First-principles data

1. CuGaGe2As4 (space group Pmn21): r²SCAN volume 22.1 Å3/atom
2. K₃CoO₂(O₂) (space group No. 47): HSE06 magnetic moment per atom 0.25 μ_B/atom
3. GeWO₃ (space group No. 12): r²SCAN+rVV10 volume 13.5 Å3/atom
4. CaPdF6 (space group R-3): HSE06 theoretical energy gap 4.51 eV
5. CdCl2-type manganese dichloride: HSE06 redshift of the HSE06 gap E_g upon FM alignment of the moments 0.10 eV, HSE06 electronic gap with all magnetic moments aligned parallel 4.63 eV
6. Ba₃Co₂FeO₈ (space group No. 1): r²SCAN+U mass density 5.91 g/cc
7. TiTaC₂ (space group No. 141): r²SCAN magnetic moment per atom 0.00 μ_B/atom
8. MnPtF₆ (space group No. 148): r²SCAN+U fit to orders magnon bandwidth from energy mapping 3 meV, Weiss constant from a fit to ordered spin states -24 K, magnon velocity v_m by energy-mapping analysis 1.6 km/s, Néel temperature in the mean-field approximation from a fit to the energies of magnetic configurations 22 K